Computed values

| Crystal | Symmetry | System | Method | Formation enthalpy [eV] |
|---|---|---|---|---|
| GaB5As6 | Cm | neutral As vacancy (site 4 of 6), 36-atom cell, from the pure elements | PBE | 4.83 |